Calculated properties

PET-OMAD-S (machine-learned potential) predicts that Pb4SSeTe2 (space group #74) ([010]–[001] shear strain: +4.5%) has an E(ε) − E(0) of 2.048 meV atom⁻¹ and a shearing stress (τ) of 0.472 GPa. rVV10 predicts that laitakarite (Bi4Se3) (+1% (10-10) biaxial strain) has an E(ε) − E(0) of 0.903 meV atom⁻¹ and a mean in-plane stress (negative in compression) of 0.466 GPa. MACE-MPA-0+D3(BJ) (machine-learned potential) predicts that CsMg3ZnPAs2 (space group #25) (-1.5% (010) biaxial strain) has an E(ε) − E(0) of 2.128 meV atom⁻¹ and a mean in-plane stress (negative in compression) of -0.980 GPa. PET-OMat-S (machine-learned potential) gives Sr2CuF6 (space group Cmce) (-1% uniaxial strain along [100]) an E(ε) − E(0) of 0.445 meV atom⁻¹ and a uniaxial stress σ (positive in tension) of -0.915 GPa. r²SCAN gives Sn4SiCGe4 (space group #1) (ε_biax = +1% in the (001) plane, all other strains zero) an E(ε) − E(0) of 2.049 meV atom⁻¹ and a mean in-plane stress (negative in compression) of 1.536 GPa. PBEsol predicts that Ga2SnTe (space group I-42d) (+3% uniaxial strain along [100], other dimensions held) has an E(ε) − E(0) of 4.865 meV atom⁻¹ and a uniaxial stress σ (positive in tension) of 1.855 GPa. r²SCAN gives rhombohedral Bi (space group R-3m) (-0.75% uniaxial strain along [11-20]) an E(ε) − E(0) of 0.288 meV atom⁻¹ and a uniaxial stress σ (positive in tension) of -0.341 GPa. SevenNet-l3i5 (machine-learned potential) predicts that Rb3SbF6 (space group #146) (ε_biax = +2% in the (0001) plane, all other strains zero) has an E(ε) − E(0) of 3.808 meV atom⁻¹ and a mean in-plane stress (negative in compression) of 1.311 GPa.